At the GGA-PBEsol level, Zr3Cu4Ge4 (zirconium copper germanide) (Immm) shows a G of 76 GPa and an elastic modulus (E) of 194 GPa.
At the r2SCAN+rVV10 level, Ag3NbTe4 (silver niobium telluride) (P-43m) shows a G of 11 GPa and an elastic modulus (E) of 29 GPa.
According to r2SCAN meta-GGA, CaN2 (calcium nitride) (I4/mmm) has a G of 33 GPa and an elastic modulus (E) of 87 GPa.
At the r2SCAN meta-GGA level, BaAuO2 (barium gold oxide) (C2/m) shows a G of 26 GPa and an elastic modulus (E) of 71 GPa.
According to r2SCAN meta-GGA, Y3CdN (Imma) has a G of 55 GPa and an elastic modulus (E) of 137 GPa.
At the r2SCAN+rVV10 level, SbS2 (P21) shows a G of 17 GPa and an elastic modulus (E) of 39 GPa.
According to r2SCAN meta-GGA, Cr9FeB6 (I4/m) has a G of 198.9 GPa and an elastic modulus (E) of 467 GPa.
At the r2SCAN meta-GGA level, BaAs2 (barium arsenide) (Pc) shows a G of 19 GPa and an elastic modulus (E) of 46 GPa.
At the r2SCAN meta-GGA level, CuSbSe (Pbcn) shows a G of 24 GPa and an elastic modulus (E) of 63.5 GPa.
At the r2SCAN+rVV10 level, antimonselite (Sb2Se3) shows a G of 14 GPa and an elastic modulus (E) of 36 GPa.
At the r2SCAN+rVV10 level, TiAsTe (Immm) shows a G of 73 GPa and an elastic modulus (E) of 174 GPa.
At the r2SCAN meta-GGA level, Cs2CoSe2 (cesium cobalt selenide) (Ibam) shows a G of 7 GPa and an elastic modulus (E) of 18 GPa.
Experimentally, NiCo (fcc, Fm-3m) has a shear modulus of 69.6 GPa and a Young's modulus of 183.4 GPa (tensile test). At the r2SCAN meta-GGA level, L10 NiCo (P4/mmm) shows a G of 91 GPa and an elastic modulus (E) of 240 GPa.
At the r2SCAN+rVV10 level, Pb3CdSe4 (lead cadmium selenide) (R-3m) shows a G of 24.7 GPa and an elastic modulus (E) of 65 GPa.
According to r2SCAN meta-GGA, CuBa2O2Se (P4/mmm) has a G of 40.2 GPa and an elastic modulus (E) of 101 GPa.
At the r2SCAN meta-GGA level, CrMnSb2 (chromium manganese antimonide) (P-3m1) shows a G of 37 GPa and an elastic modulus (E) of 93 GPa.
At the r2SCAN+U level, Na3CuCO7P (P21/m) shows a G of 16 GPa and an elastic modulus (E) of 44 GPa.
As measured, Mo3Si (Pm-3n) has a Young's modulus of 294.2 GPa (293 K). According to r2SCAN meta-GGA, Cr3Si-type Mo3Si has a G of 140 GPa and an elastic modulus (E) of 357 GPa.
According to r2SCAN meta-GGA, intermetallic ThCo2Sn2 (P4/nmm) has a G of 39 GPa and an elastic modulus (E) of 103 GPa.
At the r2SCAN meta-GGA level, YZrFe4 (F-43m) shows a G of 70 GPa and an elastic modulus (E) of 174 GPa.
At the r2SCAN meta-GGA level, AgCrTiS4 (silver chromium titanium sulfide) (I212121) shows a G of 26 GPa and an elastic modulus (E) of 70 GPa.
According to r2SCAN meta-GGA, Sc5Ti3N8 (scandium titanium nitride) (R-3m) has a G of 187 GPa and an elastic modulus (E) of 447 GPa.
According to r2SCAN meta-GGA, ZnNi2O4 (zinc nickel oxide) (I41/a) has a G of 69 GPa and an elastic modulus (E) of 185 GPa.
According to r2SCAN meta-GGA, Cd5TeSe4 (I-4m2) has a G of 15 GPa and an elastic modulus (E) of 41 GPa.
According to r2SCAN meta-GGA, CaNi4B (P6/mmm) has a G of 67 GPa and an elastic modulus (E) of 174 GPa.
Measurements on Fe (Im-3m) find a shear modulus of 81.6 GPa (bcc) and a Young's modulus of 210 GPa (welded). According to r2SCAN meta-GGA, bcc Fe (Im-3m) has a G of 66 GPa and an elastic modulus (E) of 177 GPa.
At the r2SCAN meta-GGA level, intermetallic FeRh3Al4 (Im-3m) shows a G of 125 GPa and an elastic modulus (E) of 310 GPa.
At the GGA-PBEsol level, Nb4CrSi3 (I4/mcm) shows a G of 114 GPa and an elastic modulus (E) of 290 GPa.
At the r2SCAN+rVV10 level, Ca6MoO8 (Fm-3m) shows a G of 74 GPa and an elastic modulus (E) of 182 GPa.
At the r2SCAN meta-GGA level, CsLiZnO2 (C2/c) shows a G of 18 GPa and an elastic modulus (E) of 49 GPa.
According to r2SCAN meta-GGA, Tl3PaF8 (thallium protactinium fluoride) (Pm-3m) has a G of 16 GPa and an elastic modulus (E) of 43 GPa.
According to r2SCAN meta-GGA, Ge2Te3 (P-31m) has a G of 10 GPa and an elastic modulus (E) of 26 GPa.